Calculated properties

Formula  Space group  Functional  Spectral width of the indefinite-permittivity range [eV]  Average interband ε₂ between 800 and 2500 nm
tetragonal V4WMo4  #139  r²SCAN  0.00  41
rhombohedral Y2Pd2Zn15  #166  r²SCAN  0.00  58
AgIn4  I4/m  r²SCAN  0.00  67
tetragonal Y2Pt4Al3Si  #115  r²SCAN  0.00  45